Calculated properties

amorphous ternary oxide containing indium and zinc in a mole ratio of 1 to 2, Zn atom (bonded to 3 O; to 4 O without the defect; 1.56 Å from the defect) at an O vacancy (charge 0; the missing O was bonded to 4 Zn; nearest metals Zn at 1.6 Å, Zn at 1.7 Å, Zn at 1.8 Å, Zn at 2.4 Å and Zn at 3.4 Å) | r2SCAN (remark: such values missed their lab check; a learned potential made the glass) | ⁶⁷Zn quadrupolar coupling constant C_Q: 14.8 MHz | asymmetry ηQ of the quadrupole coupling tensor: 0.73
amorphous ternary oxide containing gallium and zinc in a mole ratio of 1 to 2, Zn atom (bonded to 3 O at 1.84 to 1.99 Å), quenched sample no. 6, free of defects | LAK on r²SCAN geometries (remark: such values missed their lab check; a learned potential made the glass) | ⁶⁷Zn quadrupolar coupling constant C_Q: 45.9 MHz
amorphous oxide with a metal composition of In:Ga:Zn = 1:3:6, Zn atom (bonded to 4 O at 1.93 to 2.04 Å), quenched sample no. 6, free of defects | r²SCAN with semicore states (remark: such values missed their lab check; a learned potential made the glass) | ⁶⁷Zn quadrupolar coupling constant C_Q: 17.7 MHz
amorphous ternary oxide containing gallium and zinc in a mole ratio of 1 to 5, Zn atom (bonded to 4 O; 3.26 Å from the defect) at interstitial H (charge -1; as H on metal; nearest metals Zn at 1.7 Å, Zn at 1.7 Å, Ga at 2.9 Å, Zn at 3.2 Å and Zn at 3.2 Å) | LAK on r²SCAN geometries (remark: such values missed their lab check; a learned potential made the glass; usually not the lowest form at this charge) | ⁶⁷Zn quadrupolar coupling constant C_Q: 18.7 MHz
amorphous ternary oxide containing indium and zinc in a mole ratio of 1 to 5, Zn atom (bonded to 4 O; 3.44 Å from the defect) at an O vacancy holding one H (charge +1; as H on metal; the missing O was bonded to 1 In and 3 Zn; nearest metals Zn at 2.1 Å, Zn at 2.2 Å, Zn at 2.4 Å, In at 2.4 Å and Zn at 3.1 Å) | r2SCAN (remark: such values missed their lab check; a learned potential made the glass) | ⁶⁷Zn quadrupolar coupling constant C_Q: 29.3 MHz | asymmetry ηQ of the quadrupole coupling tensor: 0.29
amorphous ternary oxide containing indium and zinc in a mole ratio of 2 to 1, Zn atom (neighbours O at 1.94, 1.95 and 1.99 Å; H at 1.80 Å; nearest metal Zn at 2.92 Å; 1.8 Å from the defect) at an O vacancy holding one H (charge -1; as H on metal; the missing O was bonded to 2 In and 2 Zn; nearest metals Zn at 1.8 Å, In at 1.8 Å, Zn at 2.3 Å, In at 2.3 Å and Zn at 3.3 Å) | HSE06 on r²SCAN geometries (remark: such values missed their lab check; a learned potential made the glass; the structure isn't a minimum in HSE06; it may ionize in a larger cell; metals trap two of the electrons, and in HSE06 such forms are almost never as stable as charge +1) | ⁶⁷Zn quadrupolar coupling constant C_Q: 31.5 MHz | asymmetry ηQ of the quadrupole coupling tensor: 0.56
amorphous Ga-Zn oxide (Ga:Zn = 1:1), Zn atom (bonded to 3 O; 3.67 Å from the defect) at an O vacancy (charge 0; the missing O was bonded to 2 Ga and 1 Zn; nearest metals Ga at 1.5 Å, Ga at 1.6 Å, Zn at 2.3 Å, Zn at 3.3 Å and Ga at 3.6 Å) | HSE06 on r²SCAN geometries (remark: such values missed their lab check; a learned potential made the glass) | ⁶⁷Zn quadrupolar coupling constant C_Q: 56.2 MHz
amorphous ternary oxide containing indium and zinc in a mole ratio of 1 to 3, Zn atom (bonded to 4 O; 3.35 Å from the defect) at interstitial H (charge -1; as a hydroxyl; nearest metals Zn at 2.2 Å, Zn at 2.4 Å, Zn at 2.5 Å, Zn at 2.5 Å and Zn at 2.6 Å) | LAK on r²SCAN geometries (remark: such values missed their lab check; a learned potential made the glass; it may ionize in a larger cell; metals trap two of the electrons, and in HSE06 such forms are almost never as stable as charge +1) | ⁶⁷Zn quadrupolar coupling constant C_Q: 13.9 MHz
amorphous ternary oxide containing gallium and zinc in a mole ratio of 2 to 1, Zn atom (bonded to 4 O; 3.02 Å from the defect) at an O vacancy holding two H (charge 0; as two H on metals; the missing O was bonded to 2 Ga and 2 Zn; nearest metals Zn at 1.7 Å, Ga at 2.0 Å, Ga at 2.2 Å, Zn at 2.4 Å and Zn at 3.5 Å) | r2SCAN (remark: such values missed their lab check; a learned potential made the glass) | ⁶⁷Zn quadrupolar coupling constant C_Q: 31.6 MHz | asymmetry ηQ of the quadrupole coupling tensor: 0.61